Computed values

* Sr4Bi2O in P21/m, H at the O position, 1 in 4: rVV10 total magnetic moment per cell 0.924 μB, highest spin moment of any atom 0.019 μB